Computed values

Mg₂O₆SiSn in R3, No. 146 by HSE06 (remark: doubtful: it includes the strain energy of another functional's geometry) → mixing enthalpy with respect to R3̄ MgSiO₃ and R3̄ MgSnO₃ 36.24 meV/atom